Simulation summary

With HSE06, we obtain for CuAgSc₂S₃Te (space group Cm, monoclinic) a cell volume per atom of 24.7 Å³ per atom.
With r²SCAN+D3(BJ), we obtain for Ta₂ZrS₂Se₄ (space group P3m1, trigonal) an enthalpy of formation of -1.15 eV atom⁻¹.
Calculations on Tl₄CdHgSi₂Se₈ (space group P4̄2m, tetragonal) (on the lattice of Tl4CdHgSi2Te8) with LDA (remark: doubtful) yield a hole effective mass (harmonic mean over directions) of 1.805 m₀.
With HSE06, we obtain for Sc₈C₄S₂TeSe (space group Imm2, orthorhombic) a N(E) within ~0.4 eV of E_F of 0.102 states/eV per atom.